First-principles data

Task: estimate the RPBE//r²SCAN+rVV10 result for the reaction O-Si(nPr)(OMe)2* + H → O-Si(OMe)2* + C3H8 (ligand's removal by a hydrogen atom; following O-H* + Si(nPr)(OMe)3 → O-Si(nPr)(OMe)2* + MeOH; the grafted Si is bonded to one O of the surface) on α-cristobalite SiO2(101) with 4.9 single silanols per nm² (1.63 nm² cell) (remark: not checked against measurements).
Answer: barrier height referenced to the adsorbed state 1.08 eV, transition-state energy relative to the separated reactants 1.12 eV, E_a,rev (from adsorbed products) 1.98 eV and energetic span of the reaction path, desorption included (largest rise from any state to a later one) 1.12 eV

Q: What does RPBE//r²SCAN+rVV10 give for the reaction benzotriazole → C6H4N3* + H* (by N-H scission) on bare Mo(110) slab (1.12 nm² cell) (remark: r2SCAN+rVV10 missed its lab check on barriers)?
A: The surface reaction barrier starting from the adsorbed state is 0.90 eV and the transition-state energy relative to the separated reactants is -0.49 eV.

Task: estimate the RPBE//r²SCAN+rVV10 result for the reaction Mo(NMe2)4 → Mo(NMe2)3* + NMe2* (Mo(NMe2)4 = tetrakis(dimethylamido)molybdenum) on bare TiN(100) slab (1.16 nm² cell) (remark: r2SCAN+rVV10 missed its lab check on barriers; a higher saddle may lie on the way; a structure isn't fully relaxed; crowded by its periodic images; the path was followed in a higher electronic state).
Answer: surface reaction barrier starting from the adsorbed state 0.87 eV and transition-state energy relative to the separated reactants 1.60 eV

Q: What does RPBE//r²SCAN+rVV10 give for the reaction SiH2Cl* + H* → SiH2* + HCl(g) (elimination from an adsorbed fragment; the group's Cl leaves with the other site's H) at neighbouring atoms of two dimers in one row (Ge-SiH2Cl and Ge-H) on 2×1-reconstructed Ge(001), otherwise H-terminated (2.56 nm² cell) (remark: not checked against measurements)?
A: The E_a (relative to the path's starting point) is 2.38 eV.

Task: estimate the r²SCAN+rVV10 result for the reaction Si-H* + Hf(NMe2)4 → Si-Hf(NMe2)3* + HNMe2 (ligand exchange on a hydrogen-ended surface) on H-terminated Si₀.₅Ge₀.₅(100)-(2×1) with one H per dimer atom (1.22 nm² cell) (remark: not checked against measurements; a lower path may exist; one random arrangement of the alloy).
Answer: barrier height referenced to the adsorbed state 0.54 eV, transition-state energy relative to the separated reactants -0.15 eV, E_a,rev (from adsorbed products) 0.32 eV and energetic span of the reaction path, desorption included (largest rise from any state to a later one) 0.54 eV

Task: estimate the r²SCAN+rVV10 result for the etch step HF(g) → F (on 2 Hf) + H (on 1 O) (HF splitting its H-F bond, starting over Hf and O) on bare monoclinic HfO2(001) (1.06 nm² cell) (remark: not checked against measurements; no saddle was found; the surface is metastable, as it has a lower form).
Answer: activation barrier from the start of the path 0.00 eV

Q: What does HSE06-D3(BJ)//r²SCAN+rVV10 give for the reaction Si-H* + MoCl5 → Si-MoCl4* + HCl at a full inhibitor layer of butylphosphonic acid (bound by BuPO3H2 + H* → PC4H10O3* + H2; 5.1 per nm²), less one molecule per cell, on dimerized Si(100)-(2×1) surface saturated with one H atom per dimer atom (1.18 nm² cell) (remark: not checked against measurements; a higher saddle may lie on the way; an unconfirmed saddle; its electronic state is in doubt)?
A: The surface reaction barrier starting from the adsorbed state is 2.59 eV.

Q: What does ωB97M-V//r²SCAN+rVV10 give for the reaction NH2* + CF3C2H4SH → C3H4F3S* + NH3 on a-Si₃N₄ with an areal density of 4.3 per nm² for NH₂ and 4.3 per nm² for NH (1.16 nm² cell) (remark: r2SCAN+rVV10 missed its lab check on barriers; its edge-sharing tetrahedra may be unusually reactive; one patch of a glass that a learned potential made; the slab has a lower form)?
A: The surface reaction barrier starting from the adsorbed state is 0.95 eV and the transition-state energy relative to the separated reactants is 0.17 eV.

Q: What does HSE06-D3(BJ)//r²SCAN+rVV10 give for the reaction MoF6 → MoF5* + F* (with one of the surface's O pulled off it and onto the Mo in the product's settled form) on non-crystalline Ta₂O₅ with 4.7 surface OH groups per square nanometer (1.27 nm² cell) (remark: r2SCAN+rVV10 missed its lab check on barriers; includes a surface proton's move; one patch of a glass that a learned potential made; the slab has a lower form)?
A: The surface reaction barrier starting from the adsorbed state is 0.62 eV.

Task: estimate the rev-vdW-DF2//r²SCAN+rVV10 result for the reaction O-H* + Ru(dmpd)2 → O-Ru(dmpd)* + Hdmpd (Ru(dmpd)2 = bis(2,4-dimethylpentadienyl)ruthenium) on model native oxide of W: a-WO₃, 4.1 OH nm⁻² (1.46 nm² cell) (remark: r2SCAN+rVV10 missed its lab check on barriers; a lower path may exist; one patch of a glass that a learned potential made; the saddle may be that of another motion).
Answer: surface reaction barrier starting from the adsorbed state 0.31 eV and transition-state energy relative to the separated reactants -0.71 eV

Task: estimate the r²SCAN on r²SCAN+rVV10 geometries result for the reaction Si-O + H2O → Si-OH + H-O of one molecule with one Si-O bond in a-CaMgSi₂O₆ (at one 1.61 Å bond picked for a low transition state, with the attacked Si bonded to 4 O, and the leaving O to 1 Si and 3 Ca at angles of 94°, 105° and 136° to the bond) (remark: barely checked against measurements; a learned potential made the glass; other bonds change too; probably about 0.2 eV too low, to judge by coupled cluster on molecules; the search is unsure in glasses with a metal; the highest of 2 saddles; includes the molecule's move from another atom, where it may react more easily; the attacked bond doesn't fully break).
Answer: activation barrier ΔE‡ referenced to the molecule's most stable precursor state at the bond 0.99 eV

Task: estimate the optB88-vdW//r²SCAN+rVV10 result for the reaction [C5H7O2]* + Mo(NtBu)2(NMe2)2 → NMe2* + [C5H7O2]Mo(NtBu)2(NMe2)* (Mo(NtBu)2(NMe2)2 = bis(tert-butylimido)bis(dimethylamido)molybdenum) at a full inhibitor layer of acetylacetone (enol) (bound by Hacac + OH* → C5H7O2* + H2O; 3.6 per nm²), less one molecule per cell, on amorphous Al2O3 with 7.2 OH per nm² (1.11 nm² cell) (remark: not checked against measurements; a lower path may exist; crowded by its periodic images; one patch of a glass that a learned potential made; the slab has a lower form).
Answer: surface reaction barrier starting from the adsorbed state 2.74 eV

Q: What does rev-vdW-DF2//r²SCAN+rVV10 give for the reaction SiMe3(NMe2) → C5H14NSi* + H* (by C-H scission; SiMe3(NMe2) = (dimethylamino)trimethylsilane) on bare Ru(101̄0) slab (0.92 nm² cell) (remark: r2SCAN+rVV10 missed its lab check on barriers; its electronic state is in doubt; r2SCAN+rVV10's magnetism here may be an artefact)?
A: The surface reaction barrier starting from the adsorbed state is 0.35 eV and the transition-state energy relative to the separated reactants is -1.23 eV.

Q: What does r²SCAN+rVV10 give for the reaction CoCp2 → Co(C5H5)* + C5H5* (CoCp2 = bis(cyclopentadienyl)cobalt) on bare Cu(111) (0.88 nm² cell) (remark: this method missed its lab check on barriers; a higher saddle may lie on the way; an unconfirmed saddle)?
A: The surface reaction barrier starting from the adsorbed state is 1.29 eV and the transition-state energy relative to the separated reactants is 0.15 eV.

Task: estimate the r²SCAN+rVV10 result for the reaction SiHCl3(g) → SiHCl2* + Cl* (dissociative adsorption; SiHCl2 goes to the C atom and Cl to the Si atom) at an atom of a step's edge and a top atom bonded to it (bare C and bare Si) on bilayer-stepped 4H-SiC(0001), otherwise H-saturated (2.62 nm² cell) (remark: this method missed its lab check on barriers; no saddle was found; the barrier from the intact adsorbed state is unknown).
Answer: E_a (relative to the path's starting point) 0.00 eV

Q: What does RPBE//r²SCAN+rVV10 give for the reaction BH3(g) → BH2* + H* (dissociative adsorption) at the two atoms of one dimer (bare Si and bare Si) on clean Si(001)-(2×1) with a subsurface Sn atom under the reaction site (2.36 nm² cell) (remark: r2SCAN+rVV10 missed its lab check on barriers)?
A: The barrier height referenced to the adsorbed state is 0.08 eV, the transition-state energy relative to the separated reactants is -1.54 eV and the energy barrier of the reverse step is 0.05 eV.

Task: estimate the PBE0-D3(BJ) on r²SCAN+rVV10 geometries result for the reaction Si-N + H2O → Si-OH + H-N of one molecule with one Si-N bond in a-Hf₂Si₂O₅N₂ (at one 1.69 Å bond picked as typical, with the attacked Si bonded to 3 O and 1 N, and the leaving N to 2 Si and 1 Hf at angles of 121° and 139° to the bond) (remark: barely checked against measurements; a learned potential made the glass; other bonds change too; probably about 0.2 eV too low, to judge by coupled cluster on molecules; the search is unsure in glasses with a metal; includes the molecule's move from another atom, where it may react more easily; the attacked bond doesn't fully break).
Answer: activation barrier ΔE‡ referenced to the molecule's most stable precursor state at the bond 2.37 eV

Q: What does r²SCAN+rVV10 give for the reaction RuCpEt(CO)2 → Ru(C5H5)Et(CO)* + CO (RuCpEt(CO)2 = dicarbonyl(cyclopentadienyl)(ethyl)ruthenium) on AlN(0001), with NH2 on three in four of the top Al atoms and NH3 on the rest (1.00 nm² cell) (remark: this method missed its lab check on barriers; a lower path may exist; the polar slab has an unscreened field)?
A: The surface reaction barrier starting from the adsorbed state is 2.24 eV and the transition-state energy relative to the separated reactants is 1.59 eV.

Task: estimate the rev-vdW-DF2//r²SCAN+rVV10 result for the ligand transfer F* + AlCl(CH3)2 → Cl* + AlF(CH3)2, which hands Cl to a top Zr atom (originally bonded to 6 F; already with 1 Cl in place of as many F) on beta-ZrF₄ (100) (1.54 nm² cell) (remark: r2SCAN+rVV10 missed its lab check on barriers; a higher saddle may lie on the way; a lower path may exist).
Answer: E(TS) − E(adsorbed state) 0.62 eV, transition-state energy relative to the separated reactants -0.82 eV, reverse activation barrier relative to the adsorbed products 0.49 eV and effective barrier including desorption, defined as the largest rise from any state to a later state 1.89 eV

Q: What does ωB97M-V//r²SCAN+rVV10 give for the reaction O-H* + InMe3 → O-InMe2* + CH4 (first ligand exchange) on hydroxylated bixbyite In₂O₃(111) with 3.4 bridging OH/nm² (1.78 nm² cell) (remark: r2SCAN+rVV10 missed its lab check on barriers)?
A: The barrier height referenced to the adsorbed state is 1.05 eV, the transition-state energy relative to the separated reactants is -0.51 eV, the E_a,rev (from an intermediate) is 1.50 eV and the energetic span of the reaction path, desorption included (largest rise from any state to a later one) is 1.05 eV.

Q: What does rev-vdW-DF2//r²SCAN+rVV10 give for the reaction SiH2Cl2(g) → SiH2Cl* + Cl* (dissociative adsorption) at the two atoms of one dimer (bare Si and bare Si) on Si(001)-2×1 with H background coverage around the reaction site and one Ga atom just beneath that site (2.36 nm² cell) (remark: r2SCAN+rVV10 missed its lab check on barriers)?
A: The barrier height referenced to the adsorbed state is 0.38 eV, the transition-state energy relative to the separated reactants is -0.01 eV, the energy barrier of the reverse step is 1.66 eV and the overall energy barrier (largest rise from any state to a later one) is 0.38 eV.

Q: What does HSE06-D3(BJ)//r²SCAN+rVV10 give for the reaction OH* + BuSH → SBu* + H2O (BuSH = butanethiol) on non-crystalline InGaZnO₄ with 6.9 surface OH groups per square nanometer (1.16 nm² cell) (remark: r2SCAN+rVV10 missed its lab check on barriers; one patch of a glass that a learned potential made; the slab has a lower form)?
A: The surface reaction barrier starting from the adsorbed state is 0.31 eV and the transition-state energy relative to the separated reactants is -0.67 eV.